Simulation summary

crystal, system, theory, closest O-Si approach in the cell [Å], closest Si-Si approach in the cell [Å]
Si2N2O, "recoiling Si atom, sinoite structure, c < b < a, PKA with 3 N and 1 O nearest neighbours, 200 atoms at 0 K, launch direction [0.15 0.22 -1] lying 48° from the nearest bond, closest pass 0.8 Å to the N atom 3.1 Å ahead, a single trajectory at a recoil energy of 61.6 eV", r2SCAN molecular dynamics, 1.41, 1.69